Simulation summary

Calculations on ordered W₀.₂₅Mo₀.₇₅ (No. 123) with MACE-MPA-0 (machine-learned potential) yield a volume of 15.8 Å³ per atom.
With DFT-r2SCAN, we obtain for WMoC (No. 119) a B0 of 315 GPa.